First-principles data

Crystal	System	Method	Remark	Result
otherwise clean InSb(110)	reaction AsH3(g) + CH3* → AsH2* + CH4(g) (exchange with a surface group; the molecule's H atom bonds to the surface group's C atom, and the rest of the molecule stays on the surface) at a surface In atom, a neighbouring Sb bears H, 1.80 nm² cell	HSE06-D3(BJ)//r²SCAN+rVV10	not checked against measurements	adsorption energy before reaction (negative if bound) -0.76 eV; reaction energy (from the separated reactants to the separated products) -1.03 eV; reaction energy (from the separated reactants to the adsorbed products, before desorption) -1.30 eV; desorption energy of the gaseous product 0.27 eV
Ge(111), with one H on each top Ge atom	etch step (*Ge)SiH2F + HF(g) → *GeH + SiH2F2(g) (HF breaking the last Si-Ge back bond), 1.25 nm² cell	RPBE//r²SCAN+rVV10	not checked against measurements	adsorption energy before reaction (negative if bound) -0.05 eV; reaction energy (from the separated reactants to the separated products) -1.22 eV; reaction energy (from the separated reactants to the adsorbed products, before desorption) -1.14 eV; desorption energy of the gaseous product -0.07 eV
(101)-oriented alpha-cristobalite SiO2 with a silanol number of 4.9 OH/nm2 (all single silanols)	reaction O-Zr(NEtMe)2(OH)* + H2O → O-Zr(NEtMe)(OH)2* + HNEtMe (co-reactant's ligand exchange; following O-H* + Zr(NEtMe)4 → O-Zr(NEtMe)3* + HNEtMe and then O-Zr(NEtMe)3* + H2O → O-Zr(NEtMe)2(OH)* + HNEtMe; the grafted Zr is bonded to one O and one OH of the surface), lateral cell size 1.63 nm²	r²SCAN+rVV10	not checked against measurements	adsorption energy before reaction (negative if bound) -0.86 eV; reaction energy (from the separated reactants to the separated products) -0.64 eV; reaction energy (from the separated reactants to the adsorbed products, before desorption) -1.59 eV; desorption energy of the gaseous product 0.95 eV
Si(111) with a monolayer of Br (one on each outermost Si atom)	etch step (*Si)3SiBr + HCl(g) → (*Si)2SiBrCl + *SiH (HCl breaking the Si-Si back bond), 1.15 nm² slab model	HSE06-D3(BJ)//r²SCAN+rVV10	not checked against measurements	adsorption energy before reaction (negative if bound) -0.19 eV; reaction energy (from the separated reactants to the product) 1.93 eV
β-Si3N4(0001) terminated with 6.0 NH2 and 6.0 NH groups per nm²	reaction N-H* + VCl4 → N-VCl3* + HCl (first ligand exchange), lateral cell area of 1.50 nm²	HSE06-D3(BJ)//r²SCAN+rVV10	not checked against measurements	adsorption energy before reaction (negative if bound) -1.16 eV
clean GaSb(110)	reaction H2Se(g) → SeH* + H* (dissociative adsorption; SeH goes to the Ga atom and H to the Sb atom) at two bonded surface atoms (bare Ga and bare Sb), 1.58 nm² cell	HSE06-D3(BJ)//r²SCAN+rVV10	not checked against measurements	adsorption energy before reaction (negative if bound) -0.97 eV; reaction energy (from the separated reactants to the product) -1.12 eV
fluorinated α-Al2O3 (0001) surface with an F coverage of 10.2 nm⁻²	ligand transfer F* + AlCl(CH3)2 → Cl* + AlF(CH3)2, which hands Cl to a top Al atom (originally bonded to 2 O and 2 F; already with 1 Cl in place of as many F), A = 1.37 nm² per surface cell	ωB97M-V//r²SCAN+rVV10	not checked against measurements; the starting surface has a lower form	adsorption energy before reaction (negative if bound) -1.75 eV; reaction energy (from the separated reactants to the separated products) 1.02 eV
clean platinum (111) surface	reaction O2 → O* + O* (dissociative adsorption), lateral cell area of 1.07 nm²	RPBE//r²SCAN+rVV10	not checked against measurements; its electronic state is in doubt	adsorption energy before reaction (negative if bound) 0.11 eV; reaction energy (from the separated reactants to the product) 0.02 eV; reaction energy (from the separated reactants to the product, at the best site found) -1.21 eV